Calculated properties

anatase (TiO₂), diffusion of interstitial Hf, path: the lowest for long-range travel, charge +4; r2SCAN (remark: not checked against measurements); lowest principal value of the elastic dipole difference, saddle point minus orientation-averaged ground state (positive = expansive): -13.2 eV; middle eigenvalue of ΔP = P_saddle − ⟨P_ground state⟩, with ⟨ ⟩ the average over orientations (positive for lattice expansion): -2.4 eV; ΔP_max, largest principal elastic dipole of the transition state after subtracting the orientation-averaged ground-state dipole (positive for dilatation of the crystal): 5.8 eV
TiB2 (P6/mmm), In on B's site; r2SCAN (remark: not checked against measurements; may not be converged with the cell's size); defect formation energy of dissolved In, chemical potentials fixed by bulk In and bulk B: 8.73 eV
2H-AlN, substitutional Hf impurity at the Al site complexed with a substitutional Si impurity at the Al site (Hf_Al–Si_Al), lowest-energy configuration for each charge state; HSE06 (remark: not checked against measurements); change in defect formation energy at -1.5% volumetric strain under hydrostatic deformation, charge state +1, Fermi level at the VBM: 109 meV; change in defect formation energy at +1.5% volumetric strain under hydrostatic deformation, charge state +1, Fermi level at the VBM: -104 meV; strain-induced shift in formation energy under -2% in-plane biaxial strain on (001), q = +1, E_F = E_VBM: 179 meV; strain-induced shift in formation energy under +2% in-plane biaxial strain on (001), q = +1, E_F = E_VBM: -190 meV; ΔE_form (-1% strain, uniaxial stress ∥ [100], q = +1, E_F at VBM, most stable orientation): 3 meV; ΔE_form (+1% strain, uniaxial stress ∥ [100], q = +1, E_F at VBM, most stable orientation): -69 meV
the aqueous equilibrium [In(H2O)6]³⁺ + C3H6NO2⁻ ⇌ [In(C3H7NO2)(OH)(H2O)4]²⁺ + H2O, ligand, in any protonation state: L-alaninate; LC-ωPBE-D3(BJ)/SMD//B3LYP-D4 with no outer waters (remark: the same calculation in ωB97M-V/SMD missed its lab check; the method's mean absolute error on like measurements is 10.4 log units); log10 K_assoc at T = 25 °C: 18.7
4H-SiC (P63mc), C on Si's site next to Sc on Si's site, 4H polytype, charge -1, on the Si site with 4 C at 1.88 to 1.89 Å; r2SCAN; Bader charge on a single C atom at 3.1 Å from the defect centre: -2.01 e; Bader charge on a single C atom at 3.4 Å from the defect centre: -2.71 e; Bader charge on a single Si atom at 3.5 Å from the defect centre: 2.73 e; Bader charge on a single C atom at 3.5 Å from the defect centre: -2.65 e; Bader charge on a single Si atom at 3.9 Å from the defect centre: 2.70 e; mean QTAIM charge q(Si) of 2 atoms 4.0 Å from the centre of the defect: 2.71 e
amorphous indium-gallium oxide (1:5 In:Ga), O atom (neighbours Ga at 1.78 Å (which has 4 O), Ga at 1.79 Å (4 O); 3.26 Å from the defect) at an O vacancy (charge 0; the missing O was bonded to 1 In and 2 Ga; nearest metals Ga at 1.4 Å, In at 2.0 Å, Ga at 2.7 Å, Ga at 2.9 Å and Ga at 3.3 Å), broadening = 1 eV, energy calibrated to expt. ZnO peak; LAK with a full core hole on r2SCAN geometries (remark: not checked against measurements; a learned potential made the glass); X-ray absorption cross-section σ at O K-edge peak 1 of 3: 0.94 Mb; peak absorption cross section at the oxygen K edge (2nd peak out of 3): 0.41 Mb; maximum cross-section of the 3rd of 3 peaks in the O K-edge absorption spectrum: 0.45 Mb
glassy ZrO₂, reaction Zr-O + H2S → Zr-SH + H-O of one molecule with one Zr-O bond, for one 2.23 Å bond chosen for a low-energy transition state, attacked Zr bonded to 6 O, leaving O bonded to 4 Zr at 96°, 100° and 121° to that bond; r2SCAN+rVV10 (remark: barely checked against measurements; a learned potential made the glass; other bonds change too; probably about 0.2 eV too low, to judge by coupled cluster on molecules; the search is unsure in glasses with a metal; the attacked bond doesn't fully break); reaction barrier measured from the free molecule and the empty glass: 1.00 eV
reaction Ti(CH3)(Cp)* → Ti(CH3)* + (Cp)* on Si/Ti-terminated Ti5Si3(0001); rev-vdW-DF2 (remark: this method missed its lab check; the program warned about an electronic state; the saddle has no imaginary mode on a rigid slab); energy barrier for the surface reaction from the adsorbed initial state: 0.69 eV
iPrOH adsorbed on amorphous HfO2 with 6.7 F per nm², molecular adsorption, coverage 0.84 nm⁻²; rev-vdW-DF2//r2SCAN+rVV10 (remark: not checked against measurements; one small patch, and a learned potential made the glass; the surface is metastable, as it has a lower form; a bond of the surface opens); energy of adsorption, negative when adsorption is favorable: -1.45 eV
an SnS-type monolayer of SiGeS2 (Si and S above, Ge and S below), lowest form kept from a search in a 2×2 cell, on the polar form's lattice, space group P1; r2SCAN+rVV10 (remark: not checked against measurements; only roughly relaxed, and may have returned to the polar or another known form); absolute electrostatic potential step across it: 0.56 V; thickness between the outermost atomic planes: 3.33 Å
cluster of 3 Au atoms on the bare RuO₂(110) surface, lowest-lying isomer found, unreacted with the support; RPBE (remark: the same calculation in r2SCAN+rVV10 missed its lab check; the slab's magnetism may be an artefact); per-atom dissociation energy of the supported cluster into isolated adatoms: 0.77 eV; detachment energy of one atom to an isolated adatom: 1.13 eV; E/atom above the bulk metal: 0.54 eV; average binding energy per atom of the supported cluster, free-atom reference (positive = bound): 1.92 eV
one adsorbed Ge atom on an Pt(111) substrate; transition-state theory on PBEsol with r2SCAN+rVV10's prefactor (remark: the same calculation in r2SCAN+rVV10 missed its lab check on barriers); single-path hopping rate in the most favourable direction at 25 °C: 1.5e+08 s⁻¹; single-path hopping rate in the most favourable direction at 100 °C: 1.1e+09 s⁻¹; single-path hopping rate in the most favourable direction at 250 °C: 1e+10 s⁻¹; single-path hopping rate in the most favourable direction at 400 °C: 3.5e+10 s⁻¹
pre-reactive complex in the gas-phase reaction of YCl₃ with (CH₃)₂NNH₂ forming Y(CH₃N(CH₃)NH)Cl₂ and HCl, spin multiplicity 1; r2SCAN-D4//ωB97X-D3(BJ) (remark: not checked against measurements); enthalpy change from the free reactants at 298 K: -173.7 kJ/mol
Re (P6₃/mmc), vacancy-trapped nitrogen, N in 5-fold Re coordination; PBEsol on rescaled r2SCAN geometries (remark: not checked against measurements); interstitial N–vacancy binding energy without zero-point correction (positive = attractive): 1.01 eV; E_b(N–vacancy) for interstitial N (positive = bound, incl. r²SCAN ZPE): 1.01 eV
monoclinic (P21/c) HfO2 with Mg on 6.25% of the cation sites and compensating vacancies on 3.12% of the O sites, clamped to the polar phase's (111) plane at -2% biaxial strain, in its own lowest orientation, one quasi-random Hf30Mg2O62 cell; HSE06 on r2SCAN+rVV10 geometries (remark: not checked against measurements; the monoclinic phase is strongly distorted); theoretical electronic band gap (counting any defect levels): 5.62 eV
additional Cl atom in a-Ir₄₅Ta₅₅, in one cell, at the highest saddle of the easiest endless path, with nearby atoms Ta 2.33, Ta 2.36, Ta 2.38, Ta 2.46, Ir 2.51 Å away, without zero-point energy; PBEsol on rescaled r2SCAN geometries (remark: not checked against measurements; the glass itself settled at a site, which makes this unsure; a most stable site has a host atom moved to another place, and a lower one may have been missed; an unconverged hop may be higher; for H in metallic glasses such barriers are mostly above the measured ones; a learned potential made the glass); activation energy of the diffusion coefficient: 3.32 eV
reaction chd* → cyclo[CH2CHCHCHCHCH]* + H* on Rh(111) precovered with 1.9 acac per nm², 1.57 nm² cell, acac: acetylacetonate, chd: 1,3-cyclohexadiene; harmonic transition-state theory on optB88-vdW//rev-vdW-DF2 (remark: the same calculation in rev-vdW-DF2 missed its lab check on clean surfaces' barriers; any barrier to entering the layer is left out; may be too fast, as any rise to the separated fragments isn't counted); log10 of the reactive uptake coefficient at 300 °C, excluding site blocking by the layer: 0.0
clean TiN(100) surface, ordered monolayer of the carboxylic acid C7H5F9O2 (R-COOH → RCOO* + ½ H2, R = 1H,1H,2H,2H-perfluorohexyl), 1-molecule cell, 2.8 molecules/nm²; rev-vdW-DF2 (remark: this kind of calculation missed its lab check); SAM thickness (uncoated surface's top atom to molecules' top atom, H atoms excluded): 9.2 Å
gas-phase ionizing electron–MgCl(NiPr₂) collision yielding MgCl + NiPr₂⁺ + 2e (fragment ion rearranged); r2SCAN-D4//ωB97X-D3(BJ) (remark: not checked against measurements); thermodynamic threshold (T = 0 K): 7.56 eV
ordered Hf₀.₅Zr₀.₅O₂ (Pc), substitutional Ti impurity at the Hf site complexed with the H interstitial (Ti_Hf–Hᵢ), polar o-phase, Hf/Zr on alternating (001) planes, q = -3, defect point group C1; HSE06 at r2SCAN's lattice; bond length r(H–Zr) in the defect centre: 1.966 Å
tetragonal PbTiO3 (P4mm), interstitial Ar; r2SCAN (remark: the guest may have taken a host atom's site); d_NN(Ar–Ti) at q = +4: 2.53 Å; d_NN(Ar–O) at q = +2: 2.52 Å; d_NN(Ar–O) at q = 0: 2.48 Å
TiSi₂ (Fddd), free-standing (111) nanofilm (thickness 1.24 nm), a<b<c axis convention, 20 atomic layers, both sides ending in Si with the cut 0.28 Å above the next Si layer, ordered layer of adsorbed Cl (4.4 atoms/nm²) on the top surface, evaluated at 300 K for current along [11̄0], by projection on atomic spheres; r2SCAN; ballistic conductance projected onto layer 6 from the top (Si), normalised to the total: 1.3 %; ballistic conductance projected onto layer 7 from the top (Si), normalised to the total: 1.2 %; ballistic conductance projected onto layer 8 from the top (Si), normalised to the total: 1.2 %; ballistic conductance projected onto layer 9 from the top (Si), normalised to the total: 1.1 %; ballistic conductance projected onto layer 10 from the top (Ti), normalised to the total: 10.5 %; ballistic conductance projected onto layer 11 from the top (Ti), normalised to the total: 11.0 %
amorphous InGaZnO_x (In/Ga/Zn molar ratio 1/2/1), Ga atom (with a share of the trapped electrons; neighbours O at 1.82, 1.88 and 1.97 Å; nearest metal Ga at 2.44 Å; 1.87 Å from the defect) at an O vacancy (charge 0; the missing O was bonded to 2 Ga and 1 Zn; nearest metals Ga at 1.6 Å, Ga at 1.9 Å, Zn at 2.6 Å, Ga at 3.0 Å and Ga at 3.1 Å); r2SCAN (remark: such values missed their lab check; a learned potential made the glass; the sign means little, as η is near 1); ⁷¹Ga quadrupole coupling constant (C_Q): -21.8 MHz; asymmetry η_Q of the quadrupole coupling tensor: 0.92
Ta₂N (P3̄m1); PBEsol on rescaled r2SCAN geometries (remark: not checked against measurements); bulk ballistic conductance per unit area along [0001] at 300 K: 0.911 ×10¹⁵ S/m²
parallel bilayer of H-WTe2 on PtS2 in AbC AbA stacking, stacking notation starts at the bottom, capitals mark anions, common in-plane lattice imposed on the layers; HSE06-D3(BJ) on r2SCAN+rVV10 geometries (remark: not checked against measurements); ΔV (top vacuum − bottom vacuum): 245.1 mV
the aqueous cleavage of the Sn-O bond of Sn(OH)3-OSn(OH)3 (a cluster model of SnO2) by HF2⁻, 3 further explicit waters, etchant at 1 mol/L, a path on which the metal first binds the new group; PBE0-D3(BJ)/SMD//B3LYP-D4 (remark: this method missed its lab check; includes the metal's uptake of water; the metal may hold too few waters; forms with a further bridge, which can be much lower, were left out); Gibbs free energy of the product complex relative to the separated reactants at 25 °C: -109.6 kJ/mol
the aqueous oxidation of the Si-H bond of Si(SiH3)(OH)2-H (a cluster model of silicon) by H2O2 with F⁻, 3 further explicit waters, etchant at 1 mol/L, its parts already together, multistep oxidation; ωB97M-V/SMD//B3LYP-D4 (remark: this method missed its lab check; probably too high, as this functional overestimates saddles with a long O-O bond); electronic energy of the second transition state relative to the separated reactants (H-O forms, Si-H breaks, O-O breaks and 2 H transfers): 57.7 kJ/mol
a-HfO₂-coated a-In₃GaZn₂O₈, O atom (bonded to 4 Hf at 2.10 to 2.17 Å; 3.4 Å from the defect's centre; 5.7 Å into the amorphous HfO2 from the interface) at interstitial H (charge +1; 5.6 Å into the amorphous HfO2 from the interface) in a stack; PBEsol ΔSCF on HSE06 geometries (remark: atoms' shifts narrowly missed their lab check; one small model of the interface); O 1s core-level shift relative to the same atom in the defect-free structure: 0.34 eV; O 1s initial-state shift referenced to the same atom without the defect: 0.31 eV; final-state term of ΔE_B(O 1s) relative to the same atom in the defect-free model: 0.03 eV
rhombohedral YOF (R-3m), Bi on Y's site; DD-RSH-CAM (remark: a charge may not be stable); free-to-bound emission linewidth at 300 K (electron capture in charge state +1): 0.74 eV
CH₃CCH₂* dissociating to CH₂CCH₂* + H* on Al/Cu-terminated η2-CuAl(001) (b < c < a); optB88-vdW//rev-vdW-DF2 (remark: the same calculation in rev-vdW-DF2 missed its lab check); energy barrier for the surface reaction from the adsorbed initial state: 0.75 eV
gas-phase reaction LaCp2(OiPr) → LaCp2 + OiPr; a collision-limit estimate on ωB97M-V//PBE0-D3(BJ) (remark: not checked against measurements); upper-bound log10 k(p→∞) at 200 °C, with k in s⁻¹: -34.5; upper-bound log10 k(p→∞) at 300 °C, with k in s⁻¹: -25.1; upper-bound log10 k(p→∞) at 400 °C, with k in s⁻¹: -18.5
amorphous In-Ga-Zn oxide (In:Ga:Zn = 5:1:6), Zn atom (neighbours O at 1.90, 1.94 and 1.99 Å; H at 1.81 Å; nearest metal Zn at 2.88 Å; 1.74 Å from the defect) at an O vacancy holding one H (charge +1; as H on metal; the missing O was bonded to 2 In and 2 Zn; nearest metals Zn at 1.7 Å, In at 2.0 Å, In at 2.6 Å, Zn at 2.8 Å and Zn at 3.0 Å); HSE06 ΔSCF on r2SCAN geometries (remark: not checked against measurements; a learned potential made the glass; without the cell's charged background, about 0.2 eV higher per unit of positive charge); core-electron binding energy shift ΔCEBE of Zn 2p from the Zn mean in the defect-free film: 0.27 eV